* Fe₆GaTl (No. 123): PET-OMat-S (machine-learned potential) shear modulus (Hill average) 56.30 GPa, Young's modulus (Hill average) 146.2 GPa, elastic constant C11 159.4 GPa, elastic constant C12 103.0 GPa, elastic constant C13 103.6 GPa, elastic constant C33 150.5 GPa
* ZrCdAl₂ (No. 123), constrained to the ZrGaAl₂ lattice: MACE-MPA-0 (machine-learned potential) shear modulus (Hill average) 88.59 GPa, Young's modulus (Hill average) 225.3 GPa, elastic constant C11 268.1 GPa, elastic constant C12 158.1 GPa, elastic constant C13 102.2 GPa, elastic constant C33 234.2 GPa